Calculated properties

formula & symmetry & functional & V/N [Å^3/atom] \\
\hline
Nb4AuInC2 & P-6m2 & r2SCAN & 15.4 \\
Zr$_8$Sn$_4$CN$_3$ & P-3m1, no. 164 & r2SCAN & 17.5 \\
Ca$_2$GaSnN & P2$_1$/m, no. 11 & r2SCAN & 22.4 \\
NpAgSb$_2$ & P4/nmm, no. 129 & r2SCAN & 25.3 \\
ordered AlSb$_{0.5}$P$_{0.5}$ & I-42d, no. 122 & r2SCAN+rVV10 & 24.4 \\
Sc2CrF8 & C2/m & r2SCAN+U & 12.7 \\
PrAuSb$_2$ & P4/nmm, no. 129 & r2SCAN+rVV10 & 25.4 \\
FrLiAt$_2$ & P4/nmm, no. 129 & r2SCAN+rVV10 & 44.8 \\